GGA-PBE run on LaIr2Al2 intermetallic in P4/nmm, No. 129 finished: formation energy per atom = -0.88 eV/atom
r2SCAN+rVV10 run on platinum rhodium telluride Pt7Rh2Te8 in R-3m, No. 166 finished: formation energy per atom = -0.31 eV/atom
r²SCAN run on CoBe3Al2 in Pmna finished: formation energy per atom = -0.27 eV/atom
GGA-PBEsol run on barium strontium titanium oxide BaSr2TiO5 in P4/mmm, No. 123 finished: formation energy per atom = -3.02 eV/atom